Simulation summary

We ran r2SCAN with HSE06 band edges on magnesium substituting for aluminum in AgZn2AlS4 (silver zinc aluminum sulfide) in I-42m (under the most favorable growth conditions for the defect) and found that its defect formation energy E^f for a mid-gap Fermi level is 0.27 eV.